Computed values

HSE run on MgRuCuSn (F-43m) finished: computed band-gap energy = 0.00 eV
AM05 run on TiV2Ru (F-43m), at 9 GPa finished: density of states within about 0.2 eV of the Fermi energy = 1.066 states/eV per atom, average band velocity magnitude at EF = 4.034 10⁵ m/s